Within optB86b-vdW, a neutral C interstitial in Cr3N2 (R-3c) (40-atom cell) (remark: doubtful: the average over energy may be far from the value at the Fermi level itself, and can even change the other way) is found to have a N(E) within ~0.4 eV of EF of 0.972 states/eV per atom. Within SCAN, Nb2Ru7Al5 (No. 10) (remark: doubtful: the average over energy may be far from the value at the Fermi level itself, and can even change the other way) is found to have a N(E) within ~0.4 eV of EF of 0.476 states/eV per atom. S substituting for Sb (S_Sb) (site 3 of 3) in In6AsSb5 (No. 2) (1-in-10 replacement) was studied in GGA-PBEsol, where its N(E) within ~0.4 eV of EF equals 0.506 states/eV per atom. Nb2WSe6 (C2/m) was studied in N12, where its N(E) within ~0.4 eV of EF equals 0.359 states/eV per atom. Within GGA-PBEsol, Ag4PdSn (No. 5) is found to have a N(E) within ~0.4 eV of EF of 0.288 states/eV per atom and a maximum zone-centre vibrational frequency of the computational cell of 182.1 cm^-1. Cl substituting for Se (Cl_Se) in Ag3AsSe4 (No. 215) (1-in-16 replacement) was studied in GGA-PBEsol, where its N(E) within ~0.4 eV of EF equals 0.420 states/eV per atom. Within HSE06 hybrid DFT, Pt substituting for In (Pt_In) in rock-salt InP (1-in-16 replacement) is found to have a N(E) within ~0.4 eV of EF of 0.345 states/eV per atom. 3R-NbSe2 was studied in r2SCAN+D3(BJ), where its N(E) within ~0.4 eV of EF equals 0.714 states/eV per atom. Within r2SCAN meta-GGA, Hg substituting for In (Hg_In) in In2AlN2As (No. 44) (1-in-10 replacement) is found to have a N(E) within ~0.4 eV of EF of 0.086 states/eV per atom. As substituting for Si (As_Si) in D88 Zr5Si3 (1-in-12 replacement) was studied in HISS, where its N(E) within ~0.4 eV of EF equals 0.370 states/eV per atom. Sc substituting for In in Ti2InN (P63/mmc) (1 in 8) was studied in AM05, where its N(E) within ~0.4 eV of EF equals 0.595 states/eV per atom. Sn substituting for Si (5-fold site) in Ba2Al4Si3Ge (C222) (1 in 9) was studied in GGA-PBEsol, where its N(E) within ~0.4 eV of EF equals 0.350 states/eV per atom. Within GGA-PBEsol, P substituting for Ge (P_Ge) in Si4C3Ge (No. 38) (1-in-4 replacement) is found to have a N(E) within ~0.4 eV of EF of 0.135 states/eV per atom. MoPd7Rh (No. 42) was studied in r2SCAN meta-GGA, where its N(E) within ~0.4 eV of EF equals 0.936 states/eV per atom and its energy of mixing ΔE_mix (reference states: MoPd8 and MoRh8, both in space group I4/mmm) equals 12.74 meV per atom. A neutral vanadium-on-Nb antisite in NbVMo2 (No. 225) (32-atom supercell) was studied in HSE06 hybrid DFT, where its N(E) within ~0.4 eV of EF equals 0.626 states/eV per atom. Within r2SCAN+D3(BJ)+SOC, a neutral Ta-on-Ru antisite (Ta_Ru) (8-fold site) in Ti3TaRu4 (No. 123) (32-atom supercell) is found to have a N(E) within ~0.4 eV of EF of 0.401 states/eV per atom. Within HSE06 hybrid DFT, V3Mo4 (R-3) is found to have a N(E) within ~0.4 eV of EF of 0.581 states/eV per atom. BaZnSi (P63/mmc) was studied in optB88-vdW, where its N(E) within ~0.4 eV of EF equals 0.384 states/eV per atom. Within r2SCAN+rVV10, a neutral vacancy on the W sublattice (v_W) (next to 3 Hf, 12 V and 1 W) in HfV8W3 (No. 156) (36-atom supercell) is found to have a N(E) within ~0.4 eV of EF of 0.904 states/eV per atom. A neutral Pd-on-Zn antisite (Pd_Zn) in Sr2PdZn (No. 160) (28-atom supercell) was studied in GGA-PBEsol, where its N(E) within ~0.4 eV of EF equals 0.617 states/eV per atom. Within HSE06 hybrid DFT, Ba substituting for La in LaNi2In (P63/mmc) (1 in 8) is found to have a N(E) within ~0.4 eV of EF of 0.555 states/eV per atom. Within HISS, a neutral La-on-Pd antisite (La_Pd) (5-fold site) in La2Pd3AlSi4 (No. 115) (30-atom supercell) is found to have a N(E) within ~0.4 eV of EF of 0.307 states/eV per atom. NaTi5Se8 (C2/m) was studied in rev-vdW-DF2, where its N(E) within ~0.4 eV of EF equals 0.721 states/eV per atom. Within r2SCAN+rVV10, As substituting for Ni in CuAl2-type Ta2Ni (I4/mcm) (1 in 8) is found to have a N(E) within ~0.4 eV of EF of 0.774 states/eV per atom. Hg substituting for Ga (Hg_Ga) in D03 Fe3Ga (with 25% mercury) was studied in HSE06 hybrid DFT (remark: doubtful: the average over energy may be far from the value at the Fermi level itself, and can even change the other way), where its N(E) within ~0.4 eV of EF equals 0.382 states/eV per atom and its spin polarisation of the electronic states near the Fermi level equals -37.38 %. SrPd2Au4 (No. 139) was studied in AM05, where its N(E) within ~0.4 eV of EF equals 0.387 states/eV per atom. Within HSE06 hybrid DFT, Ag substituting for Rh (Ag_Rh) in Ca2RhNiGe2 (No. 115) (1-in-4 replacement) is found to have a N(E) within ~0.4 eV of EF of 0.537 states/eV per atom. Within GGA-PBEsol, Mg2Rh (No. 189) is found to have a N(E) within ~0.4 eV of EF of 0.353 states/eV per atom. A neutral vacancy on the Ti sublattice (V_Ti) in Zr2TiAl3 (No. 194) (36-atom supercell) was studied in HSE06 hybrid DFT (remark: doubtful: the average over energy may be far from the value at the Fermi level itself, and can even change the other way), where its N(E) within ~0.4 eV of EF equals 0.552 states/eV per atom. A neutral Ru-on-Ir antisite (Ru_Ir) in W3Mo3RuIr (No. 146) (32-atom supercell) was studied in DFT-LDA, where its N(E) within ~0.4 eV of EF equals 1.019 states/eV per atom. Within r2SCAN meta-GGA, Pd substituting for Ru (Pd_Ru) in Ca2RuIr3Si4 (No. 115) (1-in-4 replacement) is found to have a N(E) within ~0.4 eV of EF of 0.431 states/eV per atom. Within GGA-PBEsol, Co substituting for Ru (Co_Ru) in La5Ru2Au (No. 69) (1-in-8 replacement) is found to have a N(E) within ~0.4 eV of EF of 0.944 states/eV per atom.